Computed values

## YCuHfS4 in Imma
r2SCAN results
EFG tensor eigenvalue V_zz for Y: 2.37 ×10²¹ V/m²
yttrium electric field gradient (EFG) asymmetry parameter: 0.26
EFG tensor eigenvalue V_zz for Cu: 0.67 ×10²¹ V/m²
copper electric field gradient (EFG) asymmetry parameter: 0.65
absolute value of the nuclear quadrupole coupling constant of copper: 3.59 MHz
max. NQR freq. (Cu): 1.92 MHz

## potassium beryllium arsenide K₄BeAs₂ in R-3m, no. 166
r²SCAN+rVV10 results
EFG tensor eigenvalue V_zz for Be: -1.15 ×10²¹ V/m²
beryllium electric field gradient (EFG) asymmetry parameter: 0.00
absolute value of the nuclear quadrupole coupling constant of beryllium: 1.47 MHz
max. NQR freq. (Be): 0.737 MHz
EFG tensor eigenvalue V_zz for As: -3.51 ×10²¹ V/m²
arsenic electric field gradient (EFG) asymmetry parameter: 0.00

## C₁₆H₁₂O₅S in P-1, no. 2
r²SCAN+rVV10 results
EFG tensor eigenvalue V_zz for S: 1.20 ×10²¹ V/m²
sulfur electric field gradient (EFG) asymmetry parameter: 0.55
absolute value of the nuclear quadrupole coupling constant of sulfur: 2.01 MHz
max. NQR freq. (S): 1.05 MHz

## intermetallic TiV₂Pd₈ in C2/m, no. 12
r2SCAN results
EFG tensor eigenvalue V_zz for Ti: 1.18 ×10²¹ V/m²
titanium electric field gradient (EFG) asymmetry parameter: 0.89
absolute value of the nuclear quadrupole coupling constant of titanium: 7.03 MHz
max. NQR freq. (Ti): 1.38 MHz
EFG tensor eigenvalue V_zz for V: 0.93 ×10²¹ V/m²
vanadium electric field gradient (EFG) asymmetry parameter: 0.74

## Y4NiSe3 in Cmmm
r2SCAN results
EFG tensor eigenvalue V_zz for Ni: 2.33 ×10²¹ V/m²
nickel electric field gradient (EFG) asymmetry parameter: 0.49
absolute value of the nuclear quadrupole coupling constant of nickel: 9.13 MHz
max. NQR freq. (Ni): 4.74 MHz

## RuO₂F in Pnna, no. 52
r2SCAN results
EFG tensor eigenvalue V_zz for Ru: -10.5 ×10²¹ V/m²
ruthenium electric field gradient (EFG) asymmetry parameter: 0.48
absolute value of the nuclear quadrupole coupling constant of ruthenium: 117 MHz
max. NQR freq. (Ru): 33.7 MHz
EFG tensor eigenvalue V_zz for O: 5.27 ×10²¹ V/m²
oxygen electric field gradient (EFG) asymmetry parameter: 0.33

## intermetallic NbNi₆Ga in P-6m2, no. 187
r2SCAN results
EFG tensor eigenvalue V_zz for Nb: -2.82 ×10²¹ V/m²
niobium electric field gradient (EFG) asymmetry parameter: 0.00
absolute value of the nuclear quadrupole coupling constant of niobium: 21.8 MHz
max. NQR freq. (Nb): 3.63 MHz
EFG tensor eigenvalue V_zz for Ga: -0.59 ×10²¹ V/m²
gallium electric field gradient (EFG) asymmetry parameter: 0.00

## BiMgO₂F in P4mm, no. 99
r2SCAN results
EFG tensor eigenvalue V_zz for F: 0.75 ×10²¹ V/m²
fluorine electric field gradient (EFG) asymmetry parameter: 0.00

## SrNi₂Si₂N in I4/mmm, no. 139
r2SCAN results
EFG tensor eigenvalue V_zz for Sr: 1.48 ×10²¹ V/m²
strontium electric field gradient (EFG) asymmetry parameter: 0.00
absolute value of the nuclear quadrupole coupling constant of strontium: 10.9 MHz
max. NQR freq. (Sr): 1.82 MHz
EFG tensor eigenvalue V_zz for Ni: -2.90 ×10²¹ V/m²
nickel electric field gradient (EFG) asymmetry parameter: 0.00

## yttrium tantalum indium carbide Y₂Ta₄In₃C₃ in C2/c, no. 15
r2SCAN results
EFG tensor eigenvalue V_zz for Y: 3.37 ×10²¹ V/m²
yttrium electric field gradient (EFG) asymmetry parameter: 0.84

## LiCdSbF₆ in P312, no. 149
r2SCAN results
EFG tensor eigenvalue V_zz for Li: -0.059 ×10²¹ V/m²
lithium electric field gradient (EFG) asymmetry parameter: 0.00
absolute value of the nuclear quadrupole coupling constant of lithium: 0.057 MHz
max. NQR freq. (Li): 0.028 MHz
EFG tensor eigenvalue V_zz for Cd: 3.67 ×10²¹ V/m²
cadmium electric field gradient (EFG) asymmetry parameter: 0.00

## intermetallic CaCu₂In₂ in C2/m, no. 12
r2SCAN results
EFG tensor eigenvalue V_zz for Ca: -2.53 ×10²¹ V/m²
calcium electric field gradient (EFG) asymmetry parameter: 0.96
absolute value of the nuclear quadrupole coupling constant of calcium: 2.49 MHz
max. NQR freq. (Ca): 0.480 MHz
EFG tensor eigenvalue V_zz for Cu: 4.33 ×10²¹ V/m²
copper electric field gradient (EFG) asymmetry parameter: 0.13

## barium aluminum germanide Ba₃Al₂Ge₃ in Cmcm, no. 63
r2SCAN results
EFG tensor eigenvalue V_zz for Al: 0.82 ×10²¹ V/m²
aluminum electric field gradient (EFG) asymmetry parameter: 0.25
absolute value of the nuclear quadrupole coupling constant of aluminum: 2.92 MHz
max. NQR freq. (Al): 0.866 MHz

## C₁₂H₁₂CdN₁₂ in P-1, no. 2
r²SCAN+rVV10 results
EFG tensor eigenvalue V_zz for Cd: -7.00 ×10²¹ V/m²
cadmium electric field gradient (EFG) asymmetry parameter: 0.59

## Y2Ir4AlSi3 in P-4m2
r2SCAN results
EFG tensor eigenvalue V_zz for Y: 4.15 ×10²¹ V/m²
yttrium electric field gradient (EFG) asymmetry parameter: 0.22
EFG tensor eigenvalue V_zz for Al: -0.89 ×10²¹ V/m²
aluminum electric field gradient (EFG) asymmetry parameter: 0.00
absolute value of the nuclear quadrupole coupling constant of aluminum: 3.15 MHz
max. NQR freq. (Al): 0.944 MHz

## lanthanum tungsten silicide La₂W₃Si₄ in P2₁/c, no. 14
r2SCAN results
EFG tensor eigenvalue V_zz for La: 13.7 ×10²¹ V/m²
lanthanum electric field gradient (EFG) asymmetry parameter: 0.42
absolute value of the nuclear quadrupole coupling constant of lanthanum: 68.3 MHz
max. NQR freq. (La): 14.4 MHz